With PBEsol, we obtain for Hg1 Mg3 S8 Zn4 in P3m1 a conduction-band effective mass of 0.19 m_0.